{"formula": "(112̄0)-oriented MoOs surface", "sg": "P6̄m2", "case": "6.9 Å film", "xc": "DFT (PBE)", "remark": "doubtful: it includes the strain energy of another functional's geometry", "γ_surf [J/m^2]": 3.05}
{"formula": "ordered PdTe₀.₂₅Se₁.₇₅", "sg": "P3m1", "xc": "DFT (PBEsol)", "calculated density [g/cm3]": 7.721, "average nearest-neighbor distance [angstrom]": 2.529, "lattice parameter a [angstrom]": 7.578, "length of lattice vector c [angstrom]": 4.784, "average nearest-neighbor distance around Te (CN = 3) [angstrom]": 2.646, "average nearest-neighbor distance around Se (CN = 3) [angstrom]": 2.525}